First-principles data

HSE06 gives Au$_2$SiSe$_3$ (No. 36) (remark: doubtful: it relaxed to a cell whose proportions differ from the given one's by over 8%) an enthalpy of formation of -0.28 eV per atom.
r2SCAN gives ordered Cd$_{0.2}$Zn$_{0.8}$S$_{0.8}$Te$_{0.2}$ (No. 160) an enthalpy of formation of -0.82 eV per atom.
PET-OMAD-S (machine-learned potential) gives Sc$_2$Hf$_3$N$_4$ (No. 164) an enthalpy of formation of -1.87 eV per atom.
vdW-DF-C09 gives Ti$_6$InSb$_2$ (No. 189) (remark: doubtful: it includes the strain energy of another functional's geometry) an enthalpy of formation of -0.28 eV per atom.